Computed values

At the RPBE on r²SCAN geometries level, amorphous MoN with one Mo atom replaced by In (unweighted average over sites) (remark: not checked against measurements; a learned potential made the glass; some hops end in hardly any well; only 2 sites gave a value; sites were chosen for an easy hop of the host's atom) shows a difference in vacancy-mediated diffusion activation energy from Mo self-diffusion, taken as barrier difference less vacancy binding energy of -2.21 eV.